{"formula": "Be2InGa3Sn2As8", "sg": "P2", "xc": "Kwant, on bands from HSE06 with spin-orbit coupling", "remark": "for an indirect gap, without phonons", "tunnel diode peak current density JP [log₁₀ of A/cm²]": 2.7, "tunneling resistance-area product (RA) at zero bias [log₁₀ of Ω cm²]": -4.4, "tunnelling current at a reverse bias of 0.3 V [log₁₀ of A/cm²]": 4.8}
{"formula": "BeSiP2", "sg": "I-42d", "xc": "Kwant, on bands from HSE06 with spin-orbit coupling", "tunnel diode peak current density JP [log₁₀ of A/cm²]": -5.4, "tunneling resistance-area product (RA) at zero bias [log₁₀ of Ω cm²]": 3.3, "tunnelling current at a reverse bias of 0.3 V [log₁₀ of A/cm²]": -1.8}
{"formula": "Mg4InGa3Sb4Se4", "sg": "Pm", "xc": "Kwant, on bands from HSE06 with spin-orbit coupling", "tunnel diode peak current density JP [log₁₀ of A/cm²]": 4.9, "tunneling resistance-area product (RA) at zero bias [log₁₀ of Ω cm²]": -6.3, "tunnelling current at a reverse bias of 0.3 V [log₁₀ of A/cm²]": 6.2}